At the r²SCAN level, substitutional iridium on an tantalum site in a-Ru37Ta37N26 (site-averaged) (remark: not checked against measurements; a learned potential made the glass; some hops differ from the host atom's; only 2 sites gave a value; sites were chosen for an easy hop of the host's atom) shows a solute–vacancy binding energy for an adjacent Ta vacancy (positive = attraction) of -0.45 eV and a relative activation energy for vacancy hopping vs Ta (barrier difference less binding) of -0.34 eV.

At the HSE06-D3(BJ)//r²SCAN+rVV10 level, the etch step (*N)2(*NH)SiF + H2S(g) → (*N)2SiF(SH)···*NH2 (H2S adding across the Si-N back bond (to *NH)) on β-Si3N4(0001) with 6.0 × 10¹⁴ NH2/cm² and 6.0 × 10¹⁴ NH/cm² (in-plane cell area of 1.50 nm²) (remark: r2SCAN+rVV10 missed its lab check on barriers) shows an Ea (from the adsorbed state) of 1.34 eV, a transition-state energy minus the sum of the isolated reactant energies of 1.01 eV, a reverse activation energy from an intermediate of 0.73 eV and an Ea,overall (largest value of later-state energy minus earlier-state energy) of 1.34 eV.